Calculated properties

Calculations on ordered Hf0.25Ti0.75 (space group Pmmn, No. 59) with r2SCAN meta-GGA yield a mean Bader basin volume V_Bader of Hf of 25.3 Å3 and a mean Bader basin volume V_Bader of Ti of 16.3 Å3.
With r2SCAN meta-GGA, we obtain for Sc3RhAg2 (space group Cmmm) a product of resistivity and electron mean free path along the least favourable axis of 12.8 ×10⁻¹⁶ Ω m².
Calculations on Al3CoHf2 (space group P63/mmc, No. 194) with r2SCAN meta-GGA yield a partial DOS of Hf 5d states at E_F per eV and Hf atom of 1.03, a partial DOS of Co 3d states at E_F per eV and Co atom of 0.38 and a partial DOS of Al 3p states at E_F per eV and Al atom of 0.11.
With r2SCAN meta-GGA, we obtain for SrCaCu2As2 (space group P-3m1) an E(VB) − E(VB−1) of 0.00 eV.